Simulation summary

DFT-LDA gives rhombohedral TlInF6 [R-3] (remark: doubtful: it relaxed to a cell whose proportions differ from the given one's by over 8%) a hole effective mass (harmonic mean over directions) of 2.641 m0. r²SCAN predicts that cubic Mn4WZr [F-43m] has a mean atomic volume of 13 Å3/atom.